First-principles data

Q: What does r2SCAN+rVV10 give for polar orthorhombic (Pca21) Hf0.5Zr0.5O2 with Lu on 6.25% of the cation sites and compensating vacancies on 1.56% of the O sites ((111) film at -2% biaxial strain, one quasi-random Hf15Zr15Lu2O63 cell, uniform polarization reversal with the polar and spacer layers swapping roles) (remark: not checked against measurements)?
A: The switching barrier is 46.2 meV per formula unit, the energy of the reversed state relative to the start, with the dopants left in place is 17.0 meV per formula unit, the spontaneous polarization (half the charge switched along c) is 53.5 μC/cm² and the spontaneous polarization (normal to the film) is 31.9 μC/cm².

Q: What does HSE06 on r2SCAN+rVV10 geometries give for polar orthorhombic (Pca21) Hf0.5Zr0.5O2 with Sr on 3.12% of the cation sites and compensating vacancies on 1.56% of the O sites ((001) film at -2% biaxial strain, one quasi-random Zr16Hf15SrO63 cell, lowest unconstrained path found for polarization reversal in 32 formula units) (remark: not checked against measurements)?
A: The switching barrier is 31.3 meV per formula unit.

Q: What does DFT (LDA) give for Ca-doped polar orthorhombic (Pca2_1) ZrO2 with Ca on 3.12% of cation sites, compensating vacancies on 1.56% and uncompensated vacancies on 3.12% of the O sites (stress-free, one quasi-random Zr31CaO61 cell, uniform polarization reversal through the tetragonal structure) (remark: not checked against measurements)?
A: The switching barrier is 31.8 meV per formula unit, the energy of the reversed state relative to the start, with the dopants left in place is 20.4 meV per formula unit and the spontaneous polarization (half the charge switched along c) is 50.1 μC/cm².

Q: What does r2SCAN+rVV10 give for wurtzite ZnO with Be on 25% of the cation sites ((0001) film at -1% biaxial strain, one quasi-random Zn36Be12O48 cell, lowest unconstrained path found for polarization reversal in 48 formula units) (remark: not checked against measurements)?
A: The switching barrier is 55.1 meV per formula unit.

Task: estimate the DFT-r2SCAN result for wz-Zn0.67Mg0.33O with Zr and compensating vacancies on 4.17% and 4.17% of the cation lattice sites, respectively (stress-free, one quasi-random Zn28Mg16Zr2O48 cell, lowest unconstrained path found for polarization reversal in 48 formula units) (remark: not checked against measurements).
Answer: switching barrier 19.6 meV per formula unit

Task: estimate the HSE06 on r2SCAN+rVV10 geometries result for wurtzite AlN co-doped with Ti on 2.08% of cation sites and C on 2.08% of anion sites (stress-free, one quasi-random Al47TiCN47 cell, uniform polarization reversal through the layered hexagonal structure) (remark: not checked against measurements).
Answer: switching barrier 212.3 meV per formula unit

Task: estimate the DFT-PBEsol result for wurtzite Al0.75Sc0.25N co-doped with Hf on 2.08% of cation sites and C on 2.08% of anion sites (stress-free, one quasi-random Al35Sc12HfCN47 cell, lowest unconstrained path found for polarization reversal in 48 formula units) (remark: not checked against measurements).
Answer: switching barrier 64.6 meV per formula unit

Q: What does r2SCAN+rVV10 give for polar orthorhombic (Pca21) HfO2 with Ce on 12.5% of the cation sites ((001) film at +2% biaxial strain, one quasi-random Hf28Ce4O64 cell, uniform polarization reversal with the polar and spacer layers swapping roles) (remark: not checked against measurements; the path passes a structure below both polar states)?
A: The switching barrier is 18.9 meV per formula unit.

Q: What does DFT-PBEsol give for Y- and H-doped o-ZrO2 (Pca2₁), Y on 3.12% of cation sites and H on 1.56% of anion sites (stress-free, one quasi-random Zr31YO63H cell, lowest unconstrained path found for polarization reversal in 32 formula units) (remark: not checked against measurements; its saddle is one of uniform reversal)?
A: The switching barrier is 37.3 meV per formula unit.

Task: estimate the r2SCAN+rVV10 result for polar orthorhombic (Pca21) HfO2 with Sc on 6.25% of the cation sites and compensating vacancies on 1.56% of the O sites ((001) film at +2% biaxial strain, one quasi-random Hf30Sc2O63 cell, uniform polarization reversal with the polar and spacer layers swapping roles) (remark: not checked against measurements; the path passes a structure below both polar states).
Answer: switching barrier 19.3 meV per formula unit

Q: What does DFT-PBEsol give for wurtzite GaN with Sr on 4.17% of the cation sites and Sn on 4.17% of the cation sites (stress-free, one quasi-random Ga44Sr2Sn2N48 cell, uniform polarization reversal through the layered hexagonal structure) (remark: not checked against measurements)?
A: The switching barrier is 431.3 meV per formula unit, the energy of the reversed state relative to the start, with the dopants left in place is 3.4 meV per formula unit and the spontaneous polarization (half the charge switched along c) is 129.4 μC/cm².

Q: What does r2SCAN+rVV10 give for polar orthorhombic (Pca21) HfO2 with Y on 12.5% of the cation sites and compensating vacancies on 3.12% of the O sites ((111) film at +2% biaxial strain, one quasi-random Hf28Y4O62 cell, lowest unconstrained path found for polarization reversal in 32 formula units) (remark: not checked against measurements)?
A: The switching barrier is 30.0 meV per formula unit.

Q: What does HSE06 on r2SCAN+rVV10 geometries give for Ga-Gd co-doped wurtzite AlN with 16.7% Ga and 16.7% Gd on the cation sites (stress-free, one quasi-random Al32Ga8Gd8N48 cell, lowest unconstrained path found for polarization reversal in 48 formula units) (remark: not checked against measurements)?
A: The switching barrier is 63.0 meV per formula unit.

Task: estimate the DFT-r2SCAN result for Pca2₁ ZrO2 with Mg on 6.25% and Mo on 6.25% of the cation sites (stress-free, one quasi-random Zr28Mg2Mo2O64 cell, uniform polarization reversal with oxygen crossing the cation planes, through Pbcm) (remark: not checked against measurements).
Answer: switching barrier 123.3 meV per formula unit, energy of the reversed state relative to the start, with the dopants left in place 4.0 meV per formula unit and spontaneous polarization (half the charge switched along c) 71.4 μC/cm²

Q: What does HSE06 on r2SCAN+rVV10 geometries give for wurtzite AlN doped with Ca on 6.25% of cation sites and charge-compensated by vacancies on 2.08% of the N sites (stress-free, one quasi-random Al45Ca3N47 cell, uniform polarization reversal through the layered hexagonal structure) (remark: not checked against measurements)?
A: The switching barrier is 186.5 meV per formula unit.

Q: What does DFT-r2SCAN give for polar orthorhombic (Pca21) HfO2 with Y on 6.25% of the cation sites and compensating vacancies on 1.56% of the O sites ((001) film at 0% biaxial strain, one quasi-random Hf30Y2O63 cell, uniform polarization reversal through the tetragonal structure) (remark: not checked against measurements; the tetragonal structure is no minimum here, so the path may pass by others)?
A: The switching barrier is 71.0 meV per formula unit, the energy of the reversed state relative to the start, with the dopants left in place is 17.6 meV per formula unit and the spontaneous polarization (half the charge switched along c) is 47.4 μC/cm².

Q: What does r2SCAN+rVV10 give for Sr-doped polar orthorhombic (Pca2_1) HfO2 with Sr on 3.12% of cation sites, compensating vacancies on 1.56% and uncompensated vacancies on 3.12% of the O sites (stress-free, one quasi-random Hf31SrO61 cell, uniform polarization reversal with oxygen crossing the cation planes, through Pbcm) (remark: not checked against measurements)?
A: The switching barrier is 158.5 meV per formula unit, the energy of the reversed state relative to the start, with the dopants left in place is 13.8 meV per formula unit and the spontaneous polarization (half the charge switched along c) is 65.8 μC/cm².

Task: estimate the HSE06 on r2SCAN+rVV10 geometries result for polar orthorhombic (Pca21) Hf0.5Zr0.5O2 with La on 3.12% of the cation sites, Gd on 3.12% of the cation sites and compensating vacancies on 1.56% of the O sites (stress-free, one quasi-random Hf15Zr15LaGdO63 cell, lowest unconstrained path found for polarization reversal in 32 formula units) (remark: not checked against measurements).
Answer: switching barrier 35.5 meV per formula unit

Q: What does DFT-PBEsol give for polar orthorhombic (Pca21) ZrO2 with S on 3.12% of the anion sites (stress-free, Zr32O62S2 cell, lowest unconstrained path found for polarization reversal in 32 formula units) (remark: not checked against measurements)?
A: The switching barrier is 28.3 meV per formula unit.

Task: estimate the DFT-r2SCAN result for polar orthorhombic (Pca21) HfO2 with In on 6.25% of the cation sites and compensating vacancies on 1.56% of the O sites ((001) film at 0% biaxial strain, one quasi-random Hf30In2O63 cell, uniform polarization reversal with oxygen crossing the cation planes, through Pbcm) (remark: not checked against measurements).
Answer: switching barrier 191.1 meV per formula unit, energy of the reversed state relative to the start, with the dopants left in place 11.6 meV per formula unit and spontaneous polarization (half the charge switched along c) 69.3 μC/cm²

Task: estimate the DFT-r2SCAN result for Mg-Hf co-doped wurtzite GaN with 16.7% Mg and 16.7% Hf on the cation sites ((0001) film at -2% biaxial strain, one quasi-random Ga32Mg8Hf8N48 cell, lowest unconstrained path found for polarization reversal in 48 formula units) (remark: not checked against measurements).
Answer: switching barrier 81.3 meV per formula unit

Q: What does DFT-PBEsol give for polar orthorhombic (Pca21) Hf0.5Zr0.5O2 ((011) film at -2% biaxial strain, one quasi-random Hf16Zr16O64 cell, uniform polarization reversal with oxygen crossing the cation planes, through Pbcm) (remark: not checked against measurements)?
A: The switching barrier is 139.8 meV per formula unit and the spontaneous polarization (half the charge switched along c) is 65.4 μC/cm².

Q: What does DFT-r2SCAN give for Pca2₁ ZrO2 with Zn on 3.12% and Mo on 3.12% of the cation sites (stress-free, one quasi-random Zr30ZnMoO64 cell, uniform polarization reversal with oxygen crossing the cation planes, through Pbcm) (remark: not checked against measurements)?
A: The switching barrier is 136.5 meV per formula unit, the energy of the reversed state relative to the start, with the dopants left in place is -1.4 meV per formula unit and the spontaneous polarization (half the charge switched along c) is 71.1 μC/cm².

Q: What does r2SCAN+rVV10 give for polar orthorhombic (Pca21) ZrO2 with La on 6.25% of the cation sites and compensating vacancies on 1.56% of the O sites ((001) film at +2% biaxial strain, one quasi-random Zr30La2O63 cell, lowest unconstrained path found for polarization reversal in 32 formula units) (remark: not checked against measurements)?
A: The switching barrier is 33.5 meV per formula unit.

Q: What does DFT-r2SCAN give for Pca2₁ HfO2 with Y on 3.12% and P on 3.12% of the cation sites (stress-free, one quasi-random Hf30YPO64 cell, uniform polarization reversal with the polar and spacer layers swapping roles) (remark: not checked against measurements; another path to the same state is lower)?
A: The switching barrier is 62.0 meV per formula unit.

Q: What does HSE06 on r2SCAN+rVV10 geometries give for Pca2₁ ZrO2 with Ca on 3.12% and W on 3.12% of the cation sites (stress-free, one quasi-random Zr30CaWO64 cell, uniform polarization reversal with the polar and spacer layers swapping roles) (remark: not checked against measurements)?
A: The switching barrier is 30.8 meV per formula unit.

Task: estimate the DFT (LDA) result for Pca2₁ ZrO2 with Sc on 6.25% and V on 6.25% of the cation sites (stress-free, one quasi-random Zr28Sc2V2O64 cell, lowest unconstrained path found for polarization reversal in 32 formula units) (remark: not checked against measurements).
Answer: switching barrier 8.2 meV per formula unit

Task: estimate the DFT-PBEsol result for polar orthorhombic (Pca21) Hf0.5Zr0.5O2 with Mg on 6.25% of the cation sites and compensating vacancies on 3.12% of the O sites ((001) film at 0% biaxial strain, one quasi-random Hf15Zr15Mg2O62 cell, uniform polarization reversal with the polar and spacer layers swapping roles) (remark: not checked against measurements).
Answer: switching barrier 50.2 meV per formula unit, energy of the reversed state relative to the start, with the dopants left in place 39.0 meV per formula unit and spontaneous polarization (half the charge switched along c) 45.7 μC/cm²

Q: What does DFT-r2SCAN give for Ga-Lu co-doped wurtzite AlN with 16.7% Ga and 16.7% Lu on the cation sites (stress-free, one quasi-random Al32Ga8Lu8N48 cell, lowest unconstrained path found for polarization reversal in 48 formula units) (remark: not checked against measurements)?
A: The switching barrier is 69.8 meV per formula unit.

Task: estimate the DFT (LDA) result for Pca2₁ Hf0.5Zr0.5O2 with Ge on 3.12% and Ce on 3.12% of the cation sites (stress-free, one quasi-random Hf15Zr15GeCeO64 cell, uniform polarization reversal with oxygen crossing the cation planes, through Pbcm) (remark: not checked against measurements).
Answer: switching barrier 145.3 meV per formula unit, energy of the reversed state relative to the start, with the dopants left in place 2.4 meV per formula unit and spontaneous polarization (half the charge switched along c) 71.3 μC/cm²

Task: estimate the DFT-PBEsol result for polar orthorhombic (Pca21) Hf0.75Zr0.25O2 with Sr on 6.25% of the cation sites and compensating vacancies on 3.12% of the O sites (stress-free, one quasi-random Hf23Zr7Sr2O62 cell, uniform polarization reversal with oxygen crossing the cation planes, through Pbcm) (remark: not checked against measurements).
Answer: switching barrier 135.7 meV per formula unit, energy of the reversed state relative to the start, with the dopants left in place -2.6 meV per formula unit and spontaneous polarization (half the charge switched along c) 62.8 μC/cm²

Task: estimate the DFT (LDA) result for Pca2₁ Hf0.5Zr0.5O2 with Mg on 6.25% and Nb on 12.5% of the cation sites (stress-free, one quasi-random Hf13Zr13Nb4Mg2O64 cell, lowest unconstrained path found for polarization reversal in 32 formula units) (remark: not checked against measurements).
Answer: switching barrier 41.8 meV per formula unit